First-principles data

According to DFT (PBE), ZnO (F-43m) has a length of lattice vector a of 4.617 Å. In experiments on it, a = 4.47 Å (zinc-blende).